When a neutral Va_Al center in cubic Al₂RhLi (Fm3̄m) (32-atom supercell) is calculated with r²SCAN, the density of states N(E) averaged over approximately EF ± 0.4 eV is 0.356 states/eV per atom. When tetragonal cobalt aluminide (P4/mmm) (at a (001) biaxial strain of -2%) is calculated with GGA-PBEsol, the density of states N(E) averaged over approximately EF ± 0.4 eV is 0.441 states/eV per atom. We ran DFT-LDA on trigonal MoSi₄C₅ (P3m1) and found that its density of states N(E) averaged over approximately EF ± 0.4 eV is 0.230 states/eV per atom. When a C_B center (3-fold site) in hexagonal Ru₂B₃ (P6₃/mmc) (doped with 5.56% carbon) is calculated with DFT-LDA, the density of states N(E) averaged over approximately EF ± 0.4 eV is 0.255 states/eV per atom.